First-principles data

Formula, Symmetry, Case, Theory, Remark, Result, experiment
cubic ordered Ta0.5Nb0.5Al2, #216, -, r2SCAN meta-GGA, -, resistivity ρ at 300 K 26 uOhm cm, -
monoclinic BiInS3, #11, -, DFT (PBEsol), without LO-TO splitting, highest Γ-point phonon frequency 297 cm^-1, -
rhombohedral ordered Ba0.8Ca0.2Te, #166, -, DFT (PBEsol), -, volume per atom 40 A^3/atom, -
tetragonal Mg3Ag2In, #123, -, HSE06 hybrid DFT, doubtful: it relaxed to a cell whose proportions differ from the given one's by over 8%, incompressibility 55 GPa, -
monoclinic ordered BeSnP0.5As1.5, #5, "biaxial ε∥ = +3%, (001) plane", PET-OMAD-S (machine-learned potential), -, strain energy per atom 13.73 meV per atom; mean in-plane stress (negative in compression) 3.365 GPa, -
α-Sn, Fd-3m, "+2% biaxial strain in the (111) plane, other dimensions held", DFT-LDA, -, D(E) averaged from about 0.2 eV below to about 0.2 eV above EF 0.111 states/eV per atom, -
monoclinic SrGa4S7, #15, -, optPBE-vdW, doubtful: it includes the strain energy of another functional's geometry, E_form -1.0 eV atom⁻¹, -
rhombohedral V4Pt, #166, -, DFT (PBEsol), -, E_form -0.3 eV atom⁻¹, -
trigonal CsScCdF6, #149, -, r2SCAN meta-GGA, -, density 3.650 g/cm^3; mean nearest-neighbour (NN) spacing 2.161 angstrom; lattice constant a 5.815 angstrom; length of lattice vector c 6.280 angstrom; F-site bond length averaged over the 2 nearest neighbours 2.132 angstrom, -
rhombohedral RbIBrCl, #160, -, r2SCAN meta-GGA, -, density 3.762 g/cm^3; mean nearest-neighbour (NN) spacing 2.855 angstrom; nearest-neighbor distance averaged over Br atoms 2.689 angstrom; nearest-neighbor distance averaged over Cl atoms 2.587 angstrom, -
V2MoCr, Fm-3m, -0.75% uniaxial strain along [110], HISS, -, D(E) averaged from about 0.2 eV below to about 0.2 eV above EF 0.660 states/eV per atom; mean carrier speed at the Fermi energy 6.284 10⁵ m/s; strain energy per atom 14.13 meV per atom; longitudinal stress in uniaxial tension (+) or compression (−) 6.027 GPa, -
hexagonal Zn4InGaO7, #194, "biaxial ε∥ = +2.4%, (0001) plane", r2SCAN meta-GGA, -, "wavenumber of the lowest-lying optical phonon at the Brillouin zone centre (negative if imaginary) 27.06 cm^-1; relative permittivity εr (electronic contribution, averaged over directions) 4.212; orientationally averaged refractive index in the long-wavelength limit 2.052", -
Ruddlesden-Popper Rb3Cd2Cl7, -, -, r²SCAN+rVV10, -, electron effective mass 0.44 m_e, -
D022 TaAl3, -, "biaxial ε∥ = -1%, (100) plane", EAM (force field), -, wavenumber of the lowest-lying optical phonon at the Brillouin zone centre (negative if imaginary) 114.2 cm^-1, -
hexagonal ZrCu2Sn, #194, -, MACE-MPA-0 (machine-learned potential), -, elastic stiffness constant C44 50.61 GPa; Poisson's ratio (Voigt–Reuss–Hill average) 0.365; longitudinal acoustic velocity (polycrystalline average) 4.662 km/s; shear sound speed (polycrystalline) 2.152 km/s; θD^el 280.5 K, -
SnF4, I-43m, -, HSE06+D3, -, density 4.676 g/cm^3; mean nearest-neighbour (NN) spacing 1.907 angstrom; Sn-site bond length averaged over the 4 nearest neighbours 1.907 angstrom, SnF4 (I4/mmm): density 4.78 g/cm³ (292 K)